Calculations on ZrRu2In (space group Cmmm) with r2SCAN+SOC yield a density of states N(E) averaged over approximately E_F ± 0.4 eV of 0.636 states/eV per atom.

With r2SCAN meta-GGA, we obtain for Al9RhMo2 (space group #149) a density of states N(E) averaged over approximately E_F ± 0.4 eV of 0.326 states/eV per atom.

With HSE06 hybrid DFT, we obtain for RhLa (space group #11) a density of states N(E) averaged over approximately E_F ± 0.4 eV of 0.357 states/eV per atom.

Calculations on TiMnAlGa (space group I4/mmm) with DFT-LDA yield a density of states N(E) averaged over approximately E_F ± 0.4 eV of 0.716 states/eV per atom, a spin polarization P close to the Fermi level of -8.43 % and a highest spin moment of any atom of 2.603 μB.

Calculations on ZrY2N3 (space group #12) with r2SCAN meta-GGA yield a density of states N(E) averaged over approximately E_F ± 0.4 eV of 0.191 states/eV per atom and a highest Γ-point phonon frequency of the simulation cell of 569.8 cm^-1.

Calculations on Ga6PtRhLa2 (space group #38) with GGA-PBEsol yield a density of states N(E) averaged over approximately E_F ± 0.4 eV of 0.524 states/eV per atom, a modulus of rigidity (Hill average) of 33.53 GPa, a polycrystalline Young's modulus (Hill) of 90.17 GPa, a highest Γ-point phonon frequency of the simulation cell of 254.9 cm^-1, an E_mix (ref. LaPtGa3 and LaRhGa3, both I4mm) of 2.240 meV per atom and a Hill-averaged Poisson ratio of 0.345.

Calculations on SnTi4GeAs2Te4 (space group #121) with rVV10 yield a density of states N(E) averaged over approximately E_F ± 0.4 eV of 0.640 states/eV per atom.

Calculations on MoNb5C3N3 (space group #156) with TPSS yield a density of states N(E) averaged over approximately E_F ± 0.4 eV of 0.384 states/eV per atom.